Computed values

A nanosheet of ZrPt₄S₅Se₅ (space group Cm) (2 layers) was studied in r2SCAN+D3(BJ)-ATM (remark: doubtful), where its conduction band minimum below the vacuum level equals 5.0 eV.